* HgCdMg₃SSe₄ (Pm), (001) in-plane biaxial strain of +1.2%: HSE06@PBE calculated smallest valence-to-conduction band gap at the same k-point 1.530 eV
* Na₂Cs (P6₃/mmc): MACE-MPA-0 (machine-learned potential) cell volume per atom 57.6 Å³/atom
* AlCoMnNb (F-43m), (001) in-plane biaxial strain of -0.5%: DFT (r2SCAN) strain energy per atom 0.885 meV/atom, mean in-plane stress (negative in compression) -2.209 GPa
* CdZn3O4 (P-43m): MACE-MPA-0 (machine-learned potential) lowest optical-branch frequency at the BZ center (negative for an imaginary mode) 93.43 1/cm
* Cd₃Au₂Ni₃ (Pmmm): PET-OMAD-S (machine-learned potential) cell volume per atom 15.1 Å³/atom
* SnPtS₄, atomically thin sheet: DFT (PBEsol) CBM depth below vacuum 4.91 eV
* MoSnSe₃Te (P3m1): PBE+D3(BJ) D(E_F) 0.300 states/eV per atom
* AlGa₄P₂As₃ (R3m), (0001)-plane biaxial strain: -2.25%, cell clamped out of plane: GFN1-xTB (tight binding) strain energy per atom 11.70 meV/atom, mean in-plane stress (negative in compression) -3.880 GPa